First-principles data

Q: What does SCAN give for Au_Ge in As2 Ge2 Te5 [#164] (1/8 substitution)?
A: The calculated gap between filled and empty levels is 0.000 eV.

Q: What does PBEsol give for Cs2 I3 Rb1 [#71]?
A: The hole mass (harmonic mean over directions) is 1.126 m_e, the shear modulus (Hill average) is 4.70 GPa, the Young's modulus (Hill average) is 12.25 GPa, the Poisson's ratio (Hill average) is 0.303 and the longitudinal speed of sound in a polycrystal is 2.093 km/s.